compound	symmetry	functional	remark	HSE06 Raman shift of the most intense line [cm^-1]
pseudobrookite iron(III) titanate	-	HSE06	with a line 91% as strong at 347 cm⁻¹	671
chromium(III) tantalate	No. 13	HSE06	with a line 92% as strong at 116 cm⁻¹	635